Computed values

## CoPd [P-3m1], (10-10) surface, 9.1 Å film
HSE06 results
remark: doubtful: it includes the strain energy of another functional's geometry
γ_surf: 1.51 J m⁻²

## triclinic NiPd2Sn4 [P1, no. 1]
r2SCAN results
D(E) averaged from about 0.4 eV below to about 0.4 eV above EF: 0.391 states/eV per atom
mixing enthalpy with respect to C2/m Ni3Sn4 and C2/m Pd3Sn4: 11.38 meV/atom